First-principles data

Within r2SCAN meta-GGA, a trigonal AlGe$_2$Si$_2$As(11$\bar{2}$0) slab in P3m1 is found to have a surface energy of 1.2 J/m². Within r2SCAN meta-GGA, a cubic Pb$_2$Si$_3$O$_6$(TeO$_3$)$_2$(111) slab in P2$_1$3 (remark: may be polar) is found to have a surface energy of 1.0 J/m².